| Formula | Symmetry | Case | Functional | E_form [eV] |
|---|---|---|---|---|
| AgLuSe2 | P212121 | point defect V(Se)^{0}, selenium chemical potential at its upper limit | r2SCAN+rVV10 | 2.9 |
| Ag2CdSnTe4 | I-4 | point defect V(Cd)^{0}, cadmium chemical potential at its upper limit | r2SCAN+rVV10 | 1.6 |
| AlN2Zr3 | P63/mmc | point defect V(Al)^{0}, aluminum chemical potential at its upper limit | r2SCAN | 3.3 |
| La2O57W19 | P-1 | point defect V(O)^{0}, oxygen chemical potential at its upper limit | r2SCAN+U | 4.2 |
| Mg4CdSe5 | Cmc21 | neutral Se vacancy, Se-rich | r2SCAN+rVV10 | 3.2 |
| Cu2GeS4Sr | P3221 | point defect V(Cu)^{0}, copper chemical potential at its upper limit | r2SCAN | 0.5 |
| CdZn4Se4S | Imm2 | neutral Se vacancy, Se-rich | HSE06 | 3.5 |
| ScNb2O6 | P21/c | neutral O vacancy, O-rich | r2SCAN | 5.6 |